DFT results

V2NbTaO10 (space group Pm, No. 6) was studied in MACE-MPA-0 (machine-learned potential) (remark: doubtful: it relaxed to a cell whose proportions differ from the given one's by over 8%), where its volume equals 17.4 Å³/atom.

Sb_Se in ordered MnS0.5Se0.5 (space group R-3m, No. 166) (sublattice concentration 1/7) was studied in GGA-PBEsol, where its calculated gap between filled and empty levels equals 0.000 eV.

Within GGA-PBE, WP (space group I4_1md, No. 109) is found to have a formation energy of -0.37 eV/atom.

InGaAl2O6 (space group Cm) was studied in HSE06@PBE, where its calculated widest gap near the Fermi level equals 4.396 eV and its calculated gap between filled and empty levels equals 4.396 eV.

Within GGA-PBE, Cl_S (site 4 of 5) in ZnS (space group Cm, No. 8) (sublattice concentration 1/15) is found to have a lattice constant a of 6.724 Å, a lattice constant b of 3.882 Å, a lattice constant c of 16.05 Å, a mean distance from the doped site to its 4 nearest neighbours of 2.598 Å and a change in volume per atom of 2.843 %.

A (10-10)-oriented surface of wurtzite CdTe (space group P6_3mc, No. 186) (film 3.9 angstroms in thickness) was studied in GGA-PBEsol, where its ionization potential equals 5.30 eV. In experiments on CdTe (F-43m), the ionisation energy is 5.9 eV (sum of gap and electron affinity).

The (001) surface of BaTeO3 (space group P21/m) (20.3 Å film) was studied in r²SCAN, where its ionization potential equals 5.31 eV.

Within SevenNet-0+D3(BJ) (machine-learned potential), Zn2MgO3 (space group Cmc2_1, No. 36) is found to have a formation energy of -1.90 eV/atom.

Within PBE+D3(BJ), neutral V_Sn (site 3 of 3) in Zn2Sn3MgO6 (space group Pm, No. 6) (cell size N_atoms = 24) is found to have a mean outward shift of the defect site's first shell of neighbours of 0.290 Å and a largest shift of a host atom of 0.894 Å.

Al5GaAs3P3 (space group Pmm2, No. 25) was studied in GGA-PBE, where its density equals 3.260 g/cm³, its mean distance to the nearest neighbour equals 2.417 Å, its lattice constant a equals 3.975 Å, its lattice constant b equals 11.92 Å, its lattice constant c equals 5.613 Å and its mean distance from As to its 4 nearest neighbours equals 2.463 Å.

A neutral Cd vacancy in Cd3Zn3TeS2Se3 (space group P31m) (36-atom cell) was studied in vdW-DF-C09 (remark: doubtful: the moment doesn't fit the electron count, so bands are partly filled on this k-mesh), where its net spin moment of the cell equals 0.650 μB and its largest spin moment on one atom equals 0.165 μB.

Within SevenNet-0 (machine-learned potential), the (11-20) surface of YScAlN3 (space group P3m1) (9.5 Å film) is found to have a surface energy of 1.54 J/m2.

Within r²SCAN, TiHfPbSrO6 (space group Pmm2, No. 25) (remark: doubtful: it includes the strain energy of another functional's geometry) is found to have a formation energy of -3.15 eV/atom.

Within GGA-PBE, Lu2GaAlO6 (space group R3) is found to have a volume of 11.1 Å³/atom.

A (110) thin film of InP (approximately 10 Å thick, with Sb on the outermost P sites) was studied in AM05, where its electron affinity equals 3.86 eV.

Within GGA-PBE, the (11-20) surface of ferroelectric LiNbO3 (space group R3c) (10.4 Å film) is found to have a mean distance to the nearest neighbour of 1.884 Å, a distance between the film's outermost nuclei of 9.799 Å and a shortest distance between two atoms of 1.778 Å.

Within GGA-PBEsol, B1 YN is found to have a bulk modulus of 170 GPa.

Within LDA, a 2D sheet of Ge2Sc2Se5 (space group P-3m1, No. 164) (layer number N = 1) is found to have an ionization potential of 5.86 eV.

Within revPBE, neutral O_i in MoHfN2 (space group P-6m2, No. 187) (cell size N_atoms = 36) is found to have a density of states within about 0.4 eV of the Fermi level of 0.453 states/eV per atom.

Co3Ti3SiGe2 (space group P-6, No. 174) was studied in GGA-PBE, where its density of states within about 0.4 eV of the Fermi level equals 0.776 states/eV per atom, its spin polarisation near the Fermi level equals 2.75 %, its largest spin moment on one atom equals 0.171 μB and its energy of mixing from TiCoGe and TiCoSi in the P-62m structure equals 2.881 meV/atom.

A (0 1 0)-oriented surface of Al6As3SbP2 (space group Cm, No. 8) (film 18.1 angstroms in thickness) was studied in HSE06@PBE, where its electron affinity equals 4.19 eV.

Within r²SCAN, the (11-20) surface of BeZn2S3 (space group P3m1) (5.5 Å film) is found to have an electron affinity of 3.56 eV.

Within r²SCAN, Bi_Sn (site 2 of 2) in Sn2ZnMgO6 (space group R3, No. 146) (sublattice concentration 1/8) is found to have a substitution energy of 3.20 eV.

Within PW91, a (1 1 1)-oriented surface of Co (space group Fm-3m, No. 225) (film 16.0 angstroms in thickness) is found to have a work function of 5.11 eV. As measured, Co (fcc, Fm-3m) has a work function of 5 eV.